| crystal | symmetry | system | theory | remark | result |
|---|---|---|---|---|---|
| a-InGaZnO (In:Ga:Zn = 3:1:2) | - | In atom (bonded to 6 O at 2.10 to 2.37 Å), defect-free, melt-quenched sample 2 | r2SCAN | such values missed their lab check, which had only other elements; a learned potential made the glass | ¹¹⁵In nuclear quadrupole coupling constant (C_Q) -251 MHz; EFG asymmetry parameter η 0.63 |
| InGaZnO₄ quenched into the amorphous state at 3 K ps⁻¹ | - | Zn atom (with a share of the trapped electrons; neighbours O at 1.89 and 1.95 Å; nearest metal Ga at 2.34 Å; 2.74 Å from the defect) at interstitial H (charge -1; as a hydroxyl; nearest metals Ga at 2.4 Å, Zn at 2.5 Å, Ga at 2.5 Å, Zn at 2.7 Å and Zn at 2.8 Å) | HSE06 on r2SCAN geometries | such values missed their lab check; a learned potential made the glass; it may ionize in a larger cell; metals trap two of the electrons, and in HSE06 such forms are almost never as stable as charge +1; includes a lasting rearrangement of the glass | ⁶⁷Zn NQCC (C_Q) 48.2 MHz; EFG asymmetry parameter η 0.78 |
| pseudomorphic Fe on Rh(100) | - | - | r2SCAN+rVV10 | - | lattice mismatch strain with respect to the film's own bcc (100) (positive for a film in tension) -6.2 % |
| amorphous gallium zinc oxide (1:1 Ga:Zn) with one O replaced by F | - | for E_F at the conduction band minimum and ½F₂ and ½O₂ reservoirs, at the oxygen site formerly bound to gallium at 1.88, 1.88 and 1.97 Å | DD-PBE0 | a learned potential made the glass; not checked against measurements; one site in one model | charged-state formation energy (q = +1) 1.06 eV; charged-state formation energy (q = -1) 0.17 eV |
| GaAs | - | Au_Ga, charge -2, defect conc. 1E20 cm-3, w/o free-carrier scattering | HSE06 (partly with r2SCAN force constants) + T-matrix and Boltzmann transport | the same calculation in r2SCAN missed its lab check on dopants that give free carriers; the defect's scattering is probably a little low; from a small supercell, whose images affect the defect strongly | phonon thermal conductivity k_ph at 300 K for a Casimir length of 20 nm 5.55 W/(m K); phonon thermal conductivity k_ph at 300 K for a Casimir length of 100 nm 10.5 W/(m K); phonon thermal conductivity k_ph at 300 K for a Casimir length of 1000 nm 16.4 W/(m K) |
| CoCl₂ (101̄4) surface | - | reaction Co* + 2 Cl* + 2 HI(g) → Co vacancy + CoI2(g) + 2 HCl(g) at a top Co atom (originally bonded to 5 Cl), lateral cell area of 1.49 nm² | RPBE//r2SCAN+rVV10 | r2SCAN+rVV10 missed its lab check on which materials etch | energy change of the overall reaction per etched atom 0.44 eV |
| carbon-doped oxide (SiCOH) with two CH3 for every three Si (amorphous Si₂₇C₁₈O₄₅H₅₄ model) | - | reaction Si-O + HBr → Si-Br + H-O of one molecule with one Si-O bond, transition state of the attack on Si with 3 O and 1 C neighbours, at one 1.63 Å bond chosen for a low-lying TS, the departing O joined to 2 Si at 140° to the bond | r2SCAN+rVV10 | the glass is a bond-switching model | internuclear distance r between the attacked silicon and the leaving oxygen 2.05 Å; Si(attacked)–Br(molecule) distance 2.42 Å; r(Br_mol···H_transferred) 2.29 Å; distance between the leaving O and the transferred H 0.98 Å |
| monoclinic ZrO2 | P21/c | Cl on O's site next to a vacancy of O, charge -2, spin 1/2, on the O site with 4 Zr at a mean 2.21 Å and the O site with 3 Zr at a mean 2.09 Å, about C1 symmetry, nucleus: Zr with 7 O at 2.05 to 2.40 Å, 5.65 Å from the atom with the most spin | HSE06 | not checked against measurements | ⁹¹Zr quadrupole coupling constant C_Q 23.3 MHz; EFG asymmetry parameter η 0.69 |
| electron-induced dipolar dissociation of gaseous FeBr₂(CO)₂ into Br⁻ and FeBr(CO)₂⁺ | - | - | ωB97M-V//ωB97X-D3(BJ) | not checked against measurements | 0 K thermochemical threshold energy 7.26 eV |
| benzotriazole adsorbed on α-cristobalite SiO2(101) with 2.4 OSiMe3 and 2.4 OH per nm² | - | molecular adsorption, coverage 0.61 nm⁻² | HSE06-D3//r2SCAN+rVV10 | not checked against measurements; distant slab atoms move, so it may depend on the cell's size; one of several forms of this termination | E_slab+ads − E_slab − E_ads,free -1.04 eV |
| amorphous Al2O3 with 7.2 OH per nm² | - | reaction O-H* + SnCl4 → O-SnCl3* + HCl, 1.11 nm² cell | r2SCAN+rVV10 | this method missed its lab check on barriers; one patch of a glass that a learned potential made; other bonds change too; the products lie above the transition state; the slab has a lower form | E_TS − E_IS, with the adsorbed state as initial state (IS) 0.53 eV; E_TS relative to the separated reactants -1.07 eV |
| the midpoint of the slip by 1/6[11-2] on (111) in a random fcc Ir0.833Ru0.167 alloy | - | without segregation | PBEsol on r2SCAN geometries | not checked against measurements | GSFE 761 mJ/m² |
| aqueous-phase deprotonation step [Si(C₃H₂O₄)(C₃H₃O₄)(OH)(H₂O)₂] → [Si(C₃H₂O₄)₂(OH)(H₂O)]⁻ + H₂O + H⁺ | - | ligand, in any protonation state: malonate | r2SCAN-D4/SMD//B3LYP-D4 with 12 explicit outer waters | the same calculation in ωB97M-V/SMD missed its lab check; the method's mean absolute error on like measurements is 2.6 log units | acid dissociation constant (pKa) at 25 °C -4.3 |
| neutral Be atom interacting with a neutral Al atom in vacuum | - | zero of energy at infinitely separated atoms, lowest electronic state obtained | scalar-relativistic CCSD(T) | not checked against measurements | pair interaction energy at an interatomic distance of 0.25 Å 858.2 eV; pair interaction energy at an interatomic distance of 0.3 Å 614.7 eV; pair interaction energy at an interatomic distance of 0.35 Å 448.3 eV; pair interaction energy at an interatomic distance of 0.4 Å 329.8 eV; pair interaction energy at an interatomic distance of 0.45 Å 244.8 eV; pair interaction energy at an interatomic distance of 0.5 Å 183.7 eV |
| β-Si3N4 | P63/m | Ag on Si's site, net spin 2 μB at charge -1 and 1 μB at charge -2 | r2SCAN | - | generalised configuration coordinate offset ΔQ between the -1 and -2 charge states 1.36 amu^½ Å; largest atom displacement on changing charge state, -1/-2 0.11 Å |
| Mn_Ru substitution at the Σ3 (112)[11̄0] STGB in CsCl-type RuAl | - | number of solute atoms per unit GB area = 4.59 nm⁻² | r2SCAN + Landauer transport | this method missed its lab check on pure metals' clean boundaries; the solute changed the boundary's structure; what a magnetic solute adds depends strongly on the functional; may not be converged | impurity-induced excess boundary resistance (resistance × area) 0.894 fΩ m²; specific resistance 1.55 fΩ m²; mean probability of electron backscattering at the interface 67.9 %; Landauer G/A 0.4384 ×10¹⁵ S/m² |
| a-InGaZnO (In:Ga:Zn = 4:2:3) | - | O atom (bonded to 2 In and 1 Zn; 3.88 Å from the defect) at interstitial H (charge +1; as a hydroxyl; nearest metals Zn at 2.3 Å, Zn at 2.4 Å, In at 2.7 Å, In at 2.8 Å and Ga at 2.9 Å) | r2SCAN | not checked against measurements; a learned potential made the glass; the structure isn't a minimum in HSE06; includes a lasting rearrangement of the glass; without the cell's charged background, about 0.2 eV higher per unit of positive charge; with the core hole its sign may differ | initial-state oxygen 1s core-electron binding energy minus its mean value in the film without defects 0.10 eV; O 1s binding energy shift in the initial-state approximation, relative to the same atom without the defect 0.00 eV |
| (111) surface of silicon with one Cl atop every top-layer Si atom | - | etch step (*Si)2SiCl2 + HCl(g) → (*Si)SiCl3 + *SiH (HCl breaking the Si-Si back bond; once the site has reacted with 1 HCl), lateral cell area of 1.15 nm² | ωB97M-V//r2SCAN+rVV10 with a CCSD(T) cluster correction | r2SCAN+rVV10 missed its lab check on barriers; includes the strain of a crowded layer | forward activation barrier starting from the adsorbed reactant 3.11 eV; transition state energy with respect to the separated reactants 2.95 eV; activation barrier in the reverse direction 2.85 eV; overall energy barrier (largest energy rise from any state to any later state) 3.11 eV |
| W(C2H5)Cl4 adsorbed on W(110) | - | - | rev-vdW-DF2 | some starts fell apart, so it may be short-lived | net Bader charge of the adsorbate -1.34 e; adsorption-induced work function change at a coverage of one adsorbate per 1.14 nm² -0.11 eV; highest harmonic wavenumber of the adsorbate 2998 cm⁻¹ |
| the gas-phase dissociation Ru(Me-amd)(CO)2⁺ → Ru(CO)2⁺ + Me-amd | - | Me-amd: N,N'-dimethylacetamidinato | ωB97M-V//ωB97X-D3(BJ) | not checked against measurements; a ground state's spin is unsure | ΔE_diss(0 K) 4.19 eV |
| neutral C atom interacting with a neutral Bi atom in vacuum | - | in the lowest electronic state located | scalar-relativistic r2SCAN | - | highest occupied molecular orbital energy at a separation of 0.5 Å -2.91 eV; highest occupied molecular orbital energy at a separation of 0.6 Å -2.61 eV; highest occupied molecular orbital energy at a separation of 0.7 Å -2.27 eV; highest occupied molecular orbital energy at a separation of 0.8 Å -1.89 eV; highest occupied molecular orbital energy at a separation of 0.9 Å -1.99 eV; highest occupied molecular orbital energy at a separation of 1 Å -2.55 eV |
| the reaction Co(CH3)Cl* + H* → CoCl* + CH4* on Al/Co-terminated CoAl(110) | - | - | rev-vdW-DF2 | this method puts whole depositions too far uphill; the program warned about an electronic state | reaction energy for separately adsorbed reactants and products -0.04 eV |
| (213̄0)-plane 180° domain wall of wz-GaN | - | kinked IDB*, kink spacing 2½ cells, migrating by kink motion, -1% biaxial strain perpendicular to the polar axis | r2SCAN+rVV10 | this method missed its lab check | excess thickness due to the domain wall 5 pm |
| AgCl (100) surface | - | reaction Ag* + Cl* + HNMe2(g) → Ag(NMe2)* + HCl(g) at a top Ag atom (originally bonded to 4 Cl), lateral cell area of 1.81 nm² | rev-vdW-DF2//r2SCAN+rVV10 | not checked against measurements; includes a rearrangement of the surface; the whole slab distorted, so it may not be the real surface | ΔE_rxn for the ligand-uptake step 1.14 eV |
| AlB2-type LuB₂ | P6/mmm, no. 191 | DFT-r2SCAN optimised crystal structure | LAK + Boltzmann transport with a constant relaxation time | the same calculation in r2SCAN missed its lab check on Hall coefficients for a constant mean free path | weak-field ordinary Hall coefficient at 295 K with the magnetic field along the a axis 0.732 ×10⁻¹⁰ m³/C; R_H (ordinary, B → 0, B ∥ c, T = 295 K, negative if electron-like) -0.304 ×10⁻¹⁰ m³/C; direction-averaged initial slope dρ_H/dB of the ordinary Hall resistivity at 295 K (negative if electron-like) 0.387 ×10⁻¹⁰ m³/C |
| GaP | - | Naᵢ | r2SCAN with HSE06 band edges | a lower state may be missing | most positive thermodynamically stable charge state 1 e; lowest stable defect charge state 0.00 e |
| elementary step CH₂N* + * → HCN* + H* on NbSi₂(101̄2) with Si termination | - | - | rev-vdW-DF2 | not checked against measurements; the surface itself rearranges | reaction energy for separately adsorbed reactants and products 0.07 eV |
| Ru(0001) with 4.0×10¹⁴ F/cm² on its terrace | - | etch step *RuO3 + *F → RuO3F(g) (the Ru is an adatom, and takes F from the terrace), lateral cell area of 1.01 nm² | RPBE//r2SCAN+rVV10 | not checked against measurements | ΔE_rxn with the product adsorbed in its lowest-energy form found 0.59 eV |
| InN | P63mc | Bi on N's site at the inversion domain boundary of the type IDB* on (10-10), charge 0 | PBEsol on r2SCAN geometries | not checked against measurements | E_seg at the site nearest the fault plane, negative for binding 0.082 eV; E_seg at the most stable site near the fault, negative for binding -0.028 eV |
| InAs (F-43m) with 6.25% of the As atoms replaced by C (1.1×10²¹ cm⁻³) | - | neutral dopant superlattice, r2SCAN+rVV10 cell parameters of the undoped host | r2SCAN | not checked against measurements | Δ(E_VBM − E_F) on switching on spin-orbit coupling for the pristine host in the rigid-band approximation (RBA) at the same p-type carrier density 0.102 eV |
| bare monoclinic HfO2(001) | - | Cl atom (bonded to 2 Hf of the surface) of reacted TiCl4 (split into Cl3Ti (on Hf and O) and Cl (on Hf)), coverage 0.95 per nm² | r2SCAN+rVV10 | the surface is metastable, as it has a lower form; other products may be lower | shortest Cl–Hf bond length to the surface 2.53 Å; longest Cl–Hf(surf) bond length 2.66 Å; height along the surface normal, measured from the adsorbate-free slab's topmost heavy atom 1.0 Å |
| Si adatom on Al/Ir-terminated IrAl(110) | - | - | rev-vdW-DF2 | - | net Bader charge of the adsorbate 0.71 e; adsorption-induced work function change at a coverage of one adsorbate per 1.02 nm² -0.14 eV; highest harmonic wavenumber of the adsorbate 325 cm⁻¹ |